r2SCAN+rVV10 run on lanthanum lutetium aluminum hafnium oxide glass (Lu/(La+Lu+Al+Hf) = 0.3, Al/(La+Lu+Al+Hf) = 0.2, Hf/(La+Lu+Al+Hf) = 0.18) (remark: a learned potential made the glass; this method failed its lab check; its conductivities tend to be low) finished: AF thermal conductivity at room temperature = 0.727 W m-1 K-1, α(300 K) = 0.316 mm²/s
DFT (r2SCAN) run on amorphous Co72P15Ta13 (remark: a learned potential made the glass) finished: mass per unit volume = 10.016 g/cm³, mean coordination number = 12.08, average nearest-neighbor bond length = 2.543 Å, formation energy relative to the pure elements = -0.119 eV/atom
r2SCAN+D3 run on Se-As-Sb glass (37 at.% As and 8 at.% Sb, balance Se) (remark: a learned potential made the glass) finished: energy of formation (E_form) = -0.045 eV/atom
r2SCAN with HSE06's shift run on Te-Ge-In-Ga glass (17 at.% Ge, 6 at.% In and 5 at.% Ga, balance Te) (remark: a learned potential made the glass; this method failed a lab check: Tauc gap, between like materials) finished: calculated Tauc optical gap = 0.639 eV
r2SCAN+rVV10 run on Se-Si-Ge glass (32 at.% Si and 25 at.% Ge, balance Se) (remark: a learned potential made the glass) finished: dielectric constant (electronic part) = 9.18, ε_s = 12.6
hybrid DFT (HSE06) run on amorphous HfAl2O5, Mo on Al's site (remark: this method missed its lab check; a learned potential made the glass; often inside a band) finished: standard deviation over sites of the vertical charge transition level above the VBM, charge 0 to -1 = 0.27 eV
hybrid DFT (HSE06) run on amorphous ZrSiO4, Sb on Si's site, mean over sites (remark: this method failed its lab check; a learned potential made the glass) finished: effective correlation energy U for charge state 0 = -1.07 eV
r2SCAN+rVV10 run on amorphous Si56Ca44 oxide (remark: a learned potential made the glass) finished: mass per unit volume = 2.676 g/cm³, Young's modulus of elasticity = 63.215 GPa, ⟨CN_cation⟩ = 4.877, average nearest-neighbor bond length = 2.030 Å, formation energy relative to the pure elements = -3.165 eV/atom
hybrid DFT (HSE06) run on LaAlO3 glass, Ti interstitial (Ti(i)), mean value for the sites sampled (remark: this method failed its lab check; a learned potential made the glass) finished: charge-state transition level (+/0) referenced to the VBM = 4.53 eV, charge-state transition level (+/0) under the CBM = 0.74 eV, charge-state transition level (3+/+) referenced to the VBM = 3.99 eV, charge-state transition level (3+/+) under the CBM = 1.27 eV, charge-state transition level (2+/0) referenced to the VBM = 4.36 eV, charge-state transition level (2+/0) under the CBM = 0.91 eV
r2SCAN+rVV10 run on Si0.467N0.533:H glass (25 at.% H, mass density 2.062 g cm⁻³) (remark: a learned potential made the glass; this method failed its lab check; its conductivities tend to be low) finished: Allen-Feldman thermal conductivity at 600 K = 0.907 W m-1 K-1
DFT (r2SCAN) run on amorphous W56N39Si5 (remark: a learned potential made the glass) finished: harmonic phonon specific heat at 500 K = 0.207 J/g·K, harmonic phonon specific heat at 600 K = 0.213 J/g·K
r2SCAN+rVV10 run on titanium niobium lead oxide glass (Ti0.8Nb0.14Pb0.06O2.01) (remark: a learned potential made the glass; this method failed its lab check; its conductivities tend to be low) finished: Allen-Feldman thermal conductivity at 600 K = 1.25 W m-1 K-1